Computed values

We ran DFT (PBEsol) on CrCo₂ (Fmmm) (remark: doubtful: it relaxed to a cell whose proportions differ from the given one's by over 8%) and found that its computed bandgap is 0.00 eV.

We ran DFT (r2SCAN) on InGa₂NSb₂ (Cm) and found that its electronic DOS in a window of about ±0.2 eV centered on the Fermi energy is 0.140 states/eV per atom.